At the r²SCAN level, a near-interface As vacancy at Al2O3 on cation-terminated In0.5Ga0.5As(001) (2.0 Å from interface 1 toward the In0.5Ga0.5As bulk, top cation-terminated (001) In0.5Ga0.5As/Al2O3 boundary, bonds to 2 Ga + 2 In) (remark: one site in one model; shallow levels aren't counted; includes a wider rearrangement of the stack) shows a stable charge across the gap of In0.5Ga0.5As of 1 e.

According to HSE, Sr on Hf's site next to Ta on Hf's site in HfO2 [Pca21] (charge 0, spin 1/2, about C1 symmetry) (remark: this charge is never the stable one; the electron may be partly the host's own) has a net spin on all the Hf atoms of -0.02 electrons, a net spin on all the O atoms of 1.00 electrons, a net spin on all the Sr atoms of 0.02 electrons and a net spin on all the Ta atoms of 0.00 electrons.